Calculated properties

We ran r2SCAN on InP (F-43m) with Zr on 3.12% of the In sites (6.1×10²⁰ cm⁻³) (periodic array of neutral dopants, at the undoped r2SCAN+rVV10 lattice, site symmetry -42m, no spin-orbit coupling) (remark: not checked against measurements; another form is close in energy, and other methods may prefer it; dopant states pin the Fermi level, so the carrier count is an estimate) and found that its mean energy of the second-lowest majority-spin Zr d level in the conduction band (above the valence band edge) is 1.88 eV, its bottom of the second-lowest majority-spin Zr d level in the conduction band (above the valence band edge) is 1.61 eV, its top of the second-lowest majority-spin Zr d level in the conduction band (above the valence band edge) is 2.53 eV, its filling of the second-lowest majority-spin Zr d level in the conduction band is 0.0 % and its share on Zr of the second-lowest majority-spin Zr d level in the conduction band is 50 %.